Calculated properties

Hf3Te2 (space group I4/mmm), Ir substituting for Hf (10-fold site), 1 in 15
functional: rVV10
substitution energy: -0.05 eV

HfS3 (space group P21/m)
functional: rev-vdW-DF2
hole mass (harmonic mean over directions): 0.663 m_e
shear modulus (Hill average): 27.13 GPa
Young's modulus (Hill average): 67.49 GPa
Poisson's ratio (Hill average): 0.244

CuRh3Y2 (space group R-3m, rhombohedral), Cu-site Ag (Ag_Cu), 1/4 substitution
functional: optB88-vdW
density of states within about 0.4 eV of the Fermi level: 0.750 states/eV per atom

Al2GaHf (space group I4/mmm, tetragonal), Al-site Zn (Zn_Al), 1/18 substitution
functional: HSE12s
density of states within about 0.4 eV of the Fermi level: 0.271 states/eV per atom

PbSn2NiSr (space group Imm2, orthorhombic)
functional: PET-OMat-S (machine-learned potential)
volume: 26.2 Å³/atom

CuNiTe(0 0 1) slab (space group P4/nmm, tetragonal), thickness t = 5.8 Å
functional: SCAN+rVV10
remark: doubtful: it includes the strain energy of another functional's geometry
surface energy: 0.63 J/m2

Sn5C3Ge2 (space group P3m1, trigonal), neutral Sn-site vacancy (V_Sn) (site 5 of 5), periodic cell with 30 atoms
functional: GGA-PBEsol
density of states within about 0.4 eV of the Fermi level: 0.196 states/eV per atom

Zn2CoTi3 (space group P4/mmm, tetragonal)
functional: r²SCAN
remark: doubtful: the cells may be in different spin or electronic states, so their differences needn't come from the stated change
density of states within about 0.4 eV of the Fermi level: 0.891 states/eV per atom

Y2Se3 (space group Fddd, orthorhombic)
functional: HSE
formation energy: -2.17 eV/atom

GaIn3AsSb3(11-20) slab (space group R3m, rhombohedral), thickness t = 8.9 Å
functional: r2SCAN+D3(BJ)
calculated band gap: 1.02 eV

ZrSn3S4Se4 (space group C2/m)
functional: MACE-MPA-0 (machine-learned potential)
bulk modulus: 30 GPa

WTa11 (space group Cmmm, orthorhombic)
functional: r²SCAN
lattice constant a: 4.655 Å
lattice constant b: 13.97 Å
lattice constant c: 6.585 Å
density: 16.87 g/cm³
mean distance to the nearest neighbour: 2.827 Å
shortest distance between two atoms: 2.807 Å

In2AlPdRhPtZr3 (space group Pm, monoclinic)
functional: r²SCAN
elastic Debye temperature: 339.8 K

chalcopyrite InCuTe2, Cu-site Ti (Ti_Cu), 1/8 substitution
functional: PBEsol+SOC
remark: doubtful: the moment doesn't fit the electron count, so bands are partly filled on this k-mesh
net spin moment of the cell: 2.191 μB
largest spin moment on one atom: 1.351 μB
largest orbital moment on one atom, in size: 0.039 μB

Zn3CdSe2Te2(11-20) slab (space group P3m1, trigonal), thickness t = 4.2 Å
functional: SevenNet-0 (machine-learned potential)
surface energy: 0.12 J/m2

AlCuPt2 (space group Pmmm, orthorhombic)
functional: DFT-LDA
volume: 13.3 Å³/atom